Simulation summary

Ti2WSi2 [P4/mbm], (101) surface, 10.6 Å film by r²SCAN+SOC → density of states within about 0.2 eV of the Fermi level 0.494 states/eV per atom
BaSr2Cu [R-3m], (11-20) surface, 4.3 Å film by DFT-r2SCAN → density of states within about 0.2 eV of the Fermi level 1.427 states/eV per atom
HfScN$_{2}$ [R-3m] by rMS-RPBEl → density of states within about 0.2 eV of the Fermi level 0.222 states/eV per atom, mean Fermi velocity 8.784 10⁵ m/s
In2SbSe [P4/mmm], (110) surface, 11.9 Å film by r²SCAN+D4+SOC (remark: doubtful) → density of states within about 0.2 eV of the Fermi level 0.304 states/eV per atom
FeIrPt6 [I4/mmm] by DFT (LDA) → density of states within about 0.2 eV of the Fermi level 0.901 states/eV per atom, spin polarisation near the Fermi level 6.08 %, largest spin moment on one atom 3.139 μB
WNb$_{8}$(110) slab [I4/mmm], 13.8 Å thin film by DFT-PBEsol → density of states within about 0.2 eV of the Fermi level 1.234 states/eV per atom
Co$_{2}$La$_{2}$Mg$_{3}$(100) slab [C2/m], 5.0 Å thin film by BEEF-vdW → density of states within about 0.2 eV of the Fermi level 0.918 states/eV per atom, largest spin moment on one atom 0.000 μB
Ga$_{3}$IrMg$_{3}$Ge$_{2}$(10-10) slab [P-62m], 5.9 Å thin film by MGGAC → density of states within about 0.2 eV of the Fermi level 0.291 states/eV per atom
Sn$_{4}$ZnRh$_{2}$(10-11) slab [R-3m], 7.4 Å thin film by DFT-r2SCAN → density of states within about 0.2 eV of the Fermi level 0.487 states/eV per atom
Mo$_{3}$NbTa$_{2}$(110) slab [P4/mmm], 4.5 Å thin film by HISS → density of states within about 0.2 eV of the Fermi level 0.846 states/eV per atom
Al$_{4}$CuNiRu$_{2}$ [I4mm] by DFT-PBEsol → density of states within about 0.2 eV of the Fermi level 0.367 states/eV per atom, shear modulus (Hill average) 87.34 GPa, Young's modulus (Hill average) 226.3 GPa, elastic constant C11 305.7 GPa, elastic constant C12 95.57 GPa, elastic constant C13 160.2 GPa
Mo$_{2}$WNb(100) slab [Immm], 11.1 Å thin film by HISS → density of states within about 0.2 eV of the Fermi level 0.549 states/eV per atom
Al$_{5}$CuY$_{3}$, (10-10)-cut slab, film thickness ~12 Å, plane indexed on the ordered lattice by DFT-r2SCAN → density of states within about 0.2 eV of the Fermi level 0.430 states/eV per atom
RhIrGe$_{4}$(110) slab [I4$_{1}$/amd], 8.3 Å thin film by HSE12+SOC → density of states within about 0.2 eV of the Fermi level 0.290 states/eV per atom
HfAuAg [P4/nmm] by TM → density of states within about 0.2 eV of the Fermi level 0.479 states/eV per atom
Rh$_{4}$VMg$_{3}$(110) slab [P4/mmm], 10.8 Å thin film by SCAN+rVV10 → density of states within about 0.2 eV of the Fermi level 0.535 states/eV per atom, spin polarisation near the Fermi level -1.76 %, largest spin moment on one atom 1.461 μB